Computed values

## monoclinic Ta2WV3C6 (tantalum tungsten vanadium carbide) (space group C2/m, No. 12), neutral point defect Va_V (site 1 of 2), supercell of 24 atoms
mBEEF results
density of states within about 0.4 eV of the Fermi level: 0.432 states/eV per atom

## cubic NbMn4In intermetallic (space group F-43m, No. 216), neutral point defect In_Nb, supercell of 24 atoms
HISS results
density of states within about 0.4 eV of the Fermi level: 0.227 states/eV per atom
spin polarisation near the Fermi level: -44.76 %
net spin moment of the cell: 58.67 μB
largest spin moment on one atom: 4.164 μB

## hexagonal Ti4SnC2Se (space group P-6m2, No. 187), point defect Hf_Ti (site 1 of 2), 1 out of 16
r2SCAN+D3(BJ)-ATM+SOC results
density of states within about 0.4 eV of the Fermi level: 0.416 states/eV per atom

## tetragonal In10Sn4Bi intermetallic (space group I4/m, No. 87)
r2SCAN+SOC results
density of states within about 0.4 eV of the Fermi level: 0.405 states/eV per atom

## hexagonal ZrTiCSe (space group P63mc, No. 186), neutral point defect Ti_i, supercell of 32 atoms
MS0 results
density of states within about 0.4 eV of the Fermi level: 0.352 states/eV per atom

## VPd9Sn2 (space group P4/mmm), In substituting for Sn, 1 in 4
HSE results
density of states within about 0.4 eV of the Fermi level: 0.316 states/eV per atom
spin polarisation near the Fermi level: 6.22 %
largest spin moment on one atom: 1.983 μB

## tetragonal MnPdP (manganese palladium phosphide) (space group P4/nmm, No. 129), neutral point defect Va_Mn, supercell of 24 atoms
HSE results
density of states within about 0.4 eV of the Fermi level: 0.323 states/eV per atom
spin polarisation near the Fermi level: 13.95 %
net spin moment of the cell: 17.06 μB
largest spin moment on one atom: 3.107 μB

## orthorhombic TaNb5W4Mo4 intermetallic (space group Amm2, No. 38)
GGA-PBEsol results
density of states within about 0.4 eV of the Fermi level: 0.618 states/eV per atom
shear modulus (Hill average): 100.4 GPa
Young's modulus (Hill average): 265.5 GPa
highest zone-centre vibration of the computed cell: 284.6 cm⁻¹
energy of mixing from Ta3W2Mo2 and Nb3W2Mo2 in the Fmmm structure: 0.199 meV/atom
Poisson's ratio (Hill average): 0.322